DD-RSH-CAM run on HZO (P21, monoclinic), Sc substitutional on Zr, alloy with an ordered atomic arrangement finished: shortest Sc–O bond length, q = +1 = 2.01 Å, displacement of Sc from the lattice site in charge state +1 = 0.29 Å, shortest Sc–O bond length, q = -1 = 2.06 Å, displacement of Sc from the lattice site in charge state -1 = 0.04 Å
r2SCAN meta-GGA run on α-quartz silica (P3221, trigonal), Sc substitutional on Si finished: shortest Sc–O bond length, q = +3 = 1.89 Å, displacement of Sc from the lattice site in charge state +3 = 2.21 Å
r2SCAN meta-GGA run on normal spinel magnesium aluminate, Sc substitutional on Mg (remark: this charge state isn't settled) finished: shortest Sc–O bond length, q = 0 = 2.05 Å, displacement of Sc from the lattice site in charge state 0 = 0.02 Å